Computed values

According to LAK, pyrite-type CoTe2 (remark: doubtful: it includes the strain energy of another functional's geometry) has a relative energy vs. the Pnnm polymorph of 30.08 meV per atom.